With hybrid DFT (HSE06), we obtain for ordered SrS0.8Se0.2(100) (No. 12) (18.4 Å thin film) a conduction band minimum below the vacuum level of 2.4 eV.

With DFT (PBEsol), we obtain for HfGeTe(100) (No. 129) (9.6 Å thin film) a DOS within ~0.2 eV of EF of 0.324 states/eV per atom.

With mBEEF, we obtain for the (10-10) surface of CePd2In (P63/mmc) (4.0 Å film) a calculated band-gap energy of 0.0 eV. As measured, bulk CePd2In (P63/mmc) has a band gap of 0 eV (a metal, no gap).

Calculations on the (100) surface of In4PAs3 (Pmn21) (4.3 Å film) with DFT (r2SCAN) yield a surface formation energy of 0.5 J/m2.

With DFT (PBEsol), we obtain for CrHg5O6 (C2/c) an E_f of -0.8 eV/atom.

With DFT (r2SCAN), we obtain for Cu2ZnZrSe4 (No. 121) a calculated band-gap energy of 1.0 eV.

Calculations on a boron-on-carbon substitution (B_C) in Cr2GaC MAX phase (No. 194) (12.5% B doping) with DFT (PBEsol) yield a lattice constant a of 2.836 angstrom, a cell parameter along the c axis of 12.38 angstrom, a ⟨d⟩ from the doped site to its 6 NNs of 1.990 angstrom and a volume change per atom of 0.329 %.

With DFT (r2SCAN), we obtain for ScGaAl2N4 (Pm) an E_f of -1.4 eV/atom.

Calculations on a bromine-on-germanium substitution (Br_Ge) in B20 RuGe (sublattice concentration 1/16) with DFT (r2SCAN) yield a lattice constant a of 4.885 angstrom, a ⟨d⟩ from the doped site to its 13 NNs of 2.897 angstrom and a volume change per atom of 1.912 %.

With rVV10, we obtain for a bromine-on-tellurium substitution (Br_Te) (site 2 of 5) in TiPt4Se5Te5 (No. 156) (sublattice concentration 1/15) a ΔE_sub of -0.1 eV.

Calculations on Au3InBiSb (No. 38) with optB88-vdW (remark: doubtful: it includes the strain energy of another functional's geometry) yield an alloy formation enthalpy from the Cmcm parent compounds Au3InBi2 and Au3InSb2 of 1.006 meV per atom.

Calculations on α-MoO3 (Pnma) with hybrid DFT (HSE06) yield a calculated largest energy gap near the Fermi level of 3.272 eV and a calculated electronic gap between occupied and empty levels of 3.272 eV. Experimentally, it has a band gap of 2.9 eV (crystalline).